First-principles data

r2SCAN predicts that Ru2ZrSi (Fm-3m, #225) has a static dielectric constant κ of 57.1.
r2SCAN predicts that Mg2ZnSnF8 (Cmmm, #65) has a static dielectric constant κ of 13.1.
r2SCAN predicts that Mg2GaO2(BO3) (Pbam) has a static dielectric constant κ of 9.1.
r2SCAN predicts that potassium tellurate(IV) (P-3, #147) has a static dielectric constant κ of 6.6.